Computed values

Within r2SCAN + one-dimensional multiphonon theory with HSE06 coupling, the O vacancy in C-type yttrium sesquioxide (net spin 0 μB at charge 0 and 1 μB at charge -1) (remark: depends on where the coupling is taken; such values missed their lab check badly, and real capture can be far faster) is found to have a direct multiphonon-emission cross section for conduction-band electron capture at 300 K, q = 0 of 2.4e-19 cm².
AlMe2Cl adsorbed on bare monoclinic HfO2(-111) (coverage 0.76 per nm², intact) was studied in HSE06-D3//r2SCAN+rVV10 (remark: not checked against measurements; counts from the monomer, though the vapour can be largely dimers), where its energy of adsorption, negative when adsorption is favorable equals -3.08 eV.
an extra Sb atom in organosilicate glass (SiCOH) whose bridges are one-quarter CH2 (charge +3, Fermi level at mid-gap, mean over cells' lowest sites) was studied in r2SCAN (remark: not checked against measurements; the glass is a bond-switching model), where its formation energy in the Sb-rich limit (bulk Sb reference) equals 9.56 eV and its E_sol vs. isolated Sb atom equals 7.02 eV.
Mo((CH3)3CN)2(C2H4)Cl adsorbed on Mo(110) was studied in rev-vdW-DF2 (remark: some starts fell apart, so it may be short-lived), where its shortest Mo_ads–Mo_surf distance equals 2.61 Å, its smallest bond length between C of the adsorbate and Mo of the surface equals 2.19 Å, its smallest bond length between H of the adsorbate and Mo of the surface equals 2.12 Å, its smallest bond length between N of the adsorbate and Mo of the surface equals 1.99 Å, its smallest bond length between Cl of the adsorbate and Mo of the surface equals 2.59 Å and its intra-adsorbate Mo–C bond length equals 2.60 Å.
t-ZrO2 (space group P42/nmc) with 12.5% Nb on the cation sublattice and 3.12% compensating cation vacancies per cation site (stress-free, one quasi-random Zr27Nb4O64 cell) was studied in PBEsol (remark: not checked against measurements), where its shortest lattice parameter of the pseudocubic cell equals 5.050 Å, its length of the middle pseudocubic axis equals 5.064 Å and its length of the longest pseudocubic cell edge equals 5.207 Å.
Within r2SCAN+rVV10, the short-circuited Mo(110)/Pca2_1-Hf0.5Zr0.5O2(001)/Mo(110) heterostructure (4 cation planes thick, ordered alloy, bcc Mo strained to fit the film, abrupt single-domain model, polarization counted from cubic fluorite, at the interface that the polarization points away from) (remark: not checked against measurements) is found to have a N_contacts/A for Hf(film)–Mo(electrode) of 12.6 per nm², a smallest interatomic separation between film-side Hf and electrode-side Mo of 2.92 Å and an average length of interfacial contacts between Hf atoms of the film and Mo atoms of the electrode of 3.40 Å.
Within ωB97M(2)//PBE0-D3(BJ), the gas-phase reaction NbMe5 → NbMe4 + Me (remark: not checked against measurements) is found to have a BDE at 298 K of 198.4 kJ mol⁻¹.
rock salt AlN with Zn on 4.17% of the cation sites and V on 2.08% of the cation sites (stress-free, one quasi-random Al45Zn2VN48 cell) was studied in PBEsol (remark: the same calculation in r2SCAN+rVV10 missed its lab check), where its relative energy with respect to the wurtzite phase equals 224.9 meV per formula unit.
Within r2SCAN+rVV10//rev-vdW-DF2, CH3NH(ads) → CH3(ads) + NH(ads) on Cu(111) (remark: the same calculation in rev-vdW-DF2 missed its lab check) is found to have a barrier height from the adsorbed reactant to the transition state of 1.65 eV.
the loss of a single I ligand (Al(acac)I2* → Al(acac)I* + I*) on CoAl(110) with mixed Al/Co termination (acac: acetylacetonate) was studied in r2SCAN+rVV10//rev-vdW-DF2 (remark: the same calculation in rev-vdW-DF2 missed its lab check; the barrier may be far too high, as the path may not begin at the reactant's lowest pose; the slab's lower magnetic state isn't used), where its saddle-point energy with respect to the gaseous reactant equals -2.69 eV.
An O atom (bonded to 1 In, 1 Ga and 2 Zn; 2.67 Å from the defect) at an O vacancy holding one H (charge +1; as H on metal; the missing O was bonded to 2 In and 1 Ga; nearest metals In at 2.1 Å, In at 2.4 Å, Zn at 2.6 Å, Ga at 2.7 Å and Zn at 3.1 Å) in a-InGaZnO (In:Ga:Zn = 2:1:1) was studied in HSE06 on r2SCAN geometries (remark: such values missed their lab check; a learned potential made the glass; the sign means little, as η is near 1), where its ¹⁷O quadrupole coupling C_Q (eQV_zz/h) equals 0.95 MHz.
the gas-phase abstraction Si(CH3)3(N(CH3)2) + OH → Si(CH2)(CH3)2(N(CH3)2) + H2O was studied in transition-state theory with Eckart tunneling on ωB97M-V//ωB97X-D3(BJ), where its log10 rate constant (cm3 molecule-1 s-1, 100 °C, high-P limit) equals -13.2, its log10 rate constant (cm3 molecule-1 s-1, 200 °C, high-P limit) equals -13.2, its log10 rate constant (cm3 molecule-1 s-1, 300 °C, high-P limit) equals -13.2 and its log10 rate constant (cm3 molecule-1 s-1, 400 °C, high-P limit) equals -13.2.